First-principles data

Q: What does HSE06 hybrid DFT give for monoclinic Ag2La2CaSrTe6 (space group No. 6)?
A: The theoretical lowest direct band-gap energy E_dir is 1.535 eV.

Q: What does PET-MAD-S 1.6+D3(BJ) (machine-learned potential) give for triclinic AlAgP2SeS5 (space group No. 1)?
A: The incompressibility is 34 GPa.

Task: estimate the r2SCAN meta-GGA result for hexagonal intermetallic BaPt (space group No. 194).
Answer: formation energy -0.9 eV per atom

Q: What does HSE06 hybrid DFT give for rhombohedral strontium nickel chloride (SrNiCl6) (space group No. 148)?
A: The theoretical lowest direct band-gap energy E_dir is 2.019 eV, the Hill-averaged shear modulus GH is 9.32 GPa, the Hill-averaged Young's modulus is 24.53 GPa, the elastic stiffness constant C11 is 33.99 GPa, the elastic stiffness constant C12 is 11.88 GPa and the elastic stiffness constant C13 is 16.64 GPa.

Q: What does r2SCAN meta-GGA give for gamma′-trinickel aluminide (space group No. 221) ((001)-plane biaxial strain: +1%)?
A: The volume is 11 Å3/atom.

Q: What does MACE-MPA-0 (machine-learned potential) give for orthorhombic HfScNO2 (space group No. 24)?
A: The formation energy is -2.8 eV per atom.

Task: estimate the HSE06+D3 result for trigonal Sb4TeSe3Cl4 (space group No. 156) ((0001)-plane biaxial strain: -0.8%).
Answer: lattice parameter along the a axis 8.072 Å, lattice parameter c 6.347 Å, D_calc 4.606 g/cm3, mean NN distance 2.672 Å, min. Cl–1NN distance 2.578 Å and maximum first-shell Cl–neighbour separation r_max 3.094 Å

Q: What does GAM give for tetragonal zirconium tantalum germanide (Zr5TaGe4) (space group No. 83) ((001)-plane biaxial strain: +2%)?
A: The theoretical energy band gap is 0.0 eV.

Task: estimate the HSE06 hybrid DFT result for orthorhombic barium tin oxide (Ba3SnO4) (space group No. 25).
Answer: theoretical lowest direct band-gap energy E_dir 1.831 eV

Q: What does HSE06 hybrid DFT give for rhombohedral SrAsH (space group No. 160)?
A: The volume is 22 Å3/atom.

Task: estimate the optB88-vdW result for tetragonal intermetallic TaPt6Ga (space group No. 123).
Answer: volume 16 Å3/atom

Task: estimate the PET-OMat-S (machine-learned potential) result for cubic AgTaO3 (silver tantalate) (space group No. 221).
Answer: isotropic aggregate VP 5.977 km s⁻¹, transverse acoustic velocity vT in polycrystalline form 3.077 km s⁻¹ and Debye temperature (elastic) 438.9 K

Q: What does DFT (PBEsol) give for monoclinic InCu2SeS2 (space group No. 9)?
A: The volume is 20 Å3/atom.

Q: What does r2SCAN meta-GGA give for trigonal hafnium tin selenide (HfSn4Se10) (space group No. 164) (uniaxial [1-100] strain of -4.5%)?
A: The theoretical energy band gap is 0.3 eV.

Q: What does DFT (PBEsol) give for Cu2Ti3O8 (space group C2/m)?
A: The largest local magnetic moment (spin contribution) is 0.561 μ_B.

Task: estimate the HSE06 hybrid DFT result for rhombohedral bismuth aluminum oxide (BiAlO3) (space group No. 160).
Answer: lattice parameter along the a axis 5.367 Å, lattice parameter c 6.725 Å, D_calc 8.433 g/cm3 and mean NN distance 1.932 Å
Experimentally, BiAlO3 (perovskite, R3c) has a density of 8.201 g/cm³ (from unit-cell volume).